First-principles data

With DFT (r2SCAN), we obtain for Mn2Co4SbAs (P4/mmm) a volume per atom of 12.6 Å³ per atom.